Simulation summary

When MgAl2Te4 (R-3m) is calculated with BEEF-vdW, the mean electron mass is 0.16 m_e. When K2CdSiSe4 (I-42m) is calculated with PET-OMAD-S (machine-learned potential), the volume is 26 Å³/atom. When Cs3SO4F (P-43m) is calculated with vdW-DF2, the bulk modulus is 33 GPa. When AgTl2AlF6 (Fm-3m) is calculated with HSE06 hybrid DFT, the theoretical smallest direct gap is 5.024 eV. We ran r2SCAN+SOC on BaSrPb4Te6 (C2/m) (uniaxial [010] strain of -2.4%) and found that its theoretical smallest direct gap is 0.844 eV. When Nb2W2RuC5 (P3m1) is calculated with r2SCAN meta-GGA, the density is 11.06 g/cm³, the mean distance to the nearest neighbour is 2.173 Å, the lattice constant a is 2.954 Å, the lattice constant c is 14.20 Å and the mean distance from the Ru site to its 6 nearest neighbours is 2.178 Å. When sanmartinite (zinc tungstate) ([010] axis strained by +2%, remaining dimensions unchanged) is calculated with DFT (PBEsol), the energy relative to the unstrained cell is 2.669 meV/atom and the uniaxial stress, positive in tension is 3.772 GPa. When InNbF6 (Fm-3m) is calculated with GW (G0W0@HSE06), the theoretical band gap is 7.8 eV. We ran PET-MAD-S 1.6 (machine-learned potential) on KGa2F7 (Cmmm) and found that its lowest optical phonon at the zone centre (negative if imaginary) is 98.14 cm⁻¹. We ran HISS on HfNbTiN3 (P312) and found that its theoretical band gap is 0.0 eV. When MnPtNi2 (C2/m) is calculated with SOGGA, the net moment is 1.1 μB/atom. When Co3Al2Ge2 (Immm) (+1% biaxial strain in the (100) plane, other dimensions held) is calculated with DFT (PBEsol) (remark: without LO-TO splitting), the top optical phonon is 371 cm-1. We ran optB88-vdW on SrLiAs (P-6m2) and found that its elastic constant C13 is 8.57 GPa, its elastic constant C33 is 91.35 GPa, its elastic constant C44 is 18.59 GPa, its Poisson's ratio (Hill average) is 0.209, its longitudinal speed of sound in a polycrystal is 4.489 km/s and its transverse speed of sound in a polycrystal is 2.723 km/s. When ZrAgZn (P-6m2) is calculated with r2SCAN meta-GGA, the density is 8.269 g/cm³, the mean distance to the nearest neighbour is 2.736 Å, the lattice constant a is 4.608 Å, the lattice constant c is 2.888 Å and the mean distance from the Zr site to its 14 nearest neighbours is 3.007 Å. We ran B3PW91 on Fr2LuAgI5Br (I4mm) and found that its theoretical band gap is 3.6 eV. We ran DFT (PBEsol) on Fr2AgGaF6 (Fm-3m) (-0.75% (111) biaxial strain) and found that its theoretical smallest direct gap is 2.486 eV. When BaMgIn3 (I4mm) is calculated with r2SCAN meta-GGA, the resistivity from phonons at 300 K (in the basal plane) is 27.23 μΩ cm, the resistivity from phonons at 300 K (along c) is 85.23 μΩ cm, the electron-phonon coupling constant λ is 0.485 and the electrons' mean free path at 300 K is 7.089 nm. We ran r2SCAN meta-GGA on Y2Sc2CSn2 (I4/mmm) and found that its volume is 23 Å³/atom. When Zr3TiS8 (R-3m) is calculated with r2SCAN meta-GGA, the transverse speed of sound in a polycrystal is 2.974 km/s and the elastic Debye temperature is 345.7 K. When Rb2NbSeBr3Cl2 (Fmm2) is calculated with HSE06 hybrid DFT, the volume is 33 Å³/atom. We ran HISS on CdHg3STe3 (Amm2) (+0.8% biaxial strain in the (001) plane) (remark: doubtful: the k-mesh, or the interpolation on it, may be too coarse) and found that its energy relative to the unstrained cell is 0.818 meV/atom and its mean in-plane stress, positive in tension is 0.518 GPa. When MgCd4Te5 (I-4) is calculated with DFT (PBEsol), the elastic constant C44 is 18.88 GPa, the highest zone-centre vibration of the computed cell is 241.1 cm⁻¹, the Poisson's ratio (Hill average) is 0.349, the longitudinal speed of sound in a polycrystal is 3.271 km/s, the transverse speed of sound in a polycrystal is 1.577 km/s and the elastic Debye temperature is 162.9 K. We ran OFR2 on Mg2Hg3S5 (R-3m) and found that its density of states within about 0.2 eV of the Fermi level is 0.306 states/eV per atom. When Ni4Mg3In5 (P-43m) is calculated with r2SCAN meta-GGA, the lattice constant a is 6.122 Å, the density is 6.382 g/cm³, the mean distance to the nearest neighbour is 2.643 Å and the mean distance from Mg to its 4 nearest neighbours is 2.659 Å. We ran r2SCAN meta-GGA on TiRu3 (Pm-3m) and found that its density of states within about 0.2 eV of the Fermi level is 1.091 states/eV per atom, its mean Fermi velocity is 4.605 10⁵ m/s, its shear modulus (Hill average) is 110.6 GPa, its Young's modulus (Hill average) is 291.8 GPa, its elastic constant C11 is 367.5 GPa and its elastic constant C12 is 219.9 GPa. When In5NP4 (I-4) is calculated with r2SCAN meta-GGA, the hole mass (harmonic mean over directions) is 0.134 m_e. We ran DD-RSH-CAM on InAl3P3As (P3m1) (in the GaAl3P3As lattice) and found that its theoretical band gap is 2.2 eV. When BeCdSe2 (Cm) is calculated with PBE0, the theoretical band gap is 3.1 eV. When Mg2Cu6C (Fm-3m) is calculated with DFT-LDA, the volume is 12 Å³/atom. When V3As (Pm-3n) (in the V3P lattice) is calculated with SevenNet-0 (machine-learned potential) (remark: without LO-TO splitting), the top optical phonon is 265 cm-1. We ran r2SCAN+rVV10 on Ba2CuO2Se (P4/mmm) (remark: doubtful) and found that its density of states within about 0.4 eV of the Fermi level is 0.352 states/eV per atom. When CrAu5 (Cmmm) (-0.75% biaxial strain in the (001) plane) is calculated with HSEsol, the density of states within about 0.4 eV of the Fermi level is 0.212 states/eV per atom, the largest spin moment on one atom is 4.068 μB, the energy relative to the unstrained cell is 0.833 meV/atom and the mean in-plane stress, positive in tension is -1.068 GPa.